Computed values

[r²SCAN+D4] ZrTa2Te6 (space group P-31m): volume = 28.7 A^3/atom